First-principles data

tetragonal ZnPtPd2 (space group P4/mmm) was studied in SCAN (remark: doubtful), where its average vF equals 3.745 10⁵ m/s. Within r2SCAN meta-GGA, tetragonal Ti3Cu (space group P4/mmm) (remark: doubtful) is found to have an average vF of 2.147 10⁵ m/s. Within r2SCAN meta-GGA, tetragonal MgNbCo2 (space group P4/mmm) (lattice parameters set to MgNbPt2 values) (remark: doubtful) is found to have an average vF of 3.193 10⁵ m/s. Within WC, cubic Sc2AgGa (space group Fm-3m) is found to have an average vF of 2.600 10⁵ m/s.